Calculated properties

Formula & Symmetry & Theory & Electronic density of states near the Fermi level (within about 0.4 eV) [states/eV per atom] \\
\hline
C₂NbSi & No. 186 & PBE & 0.398 \\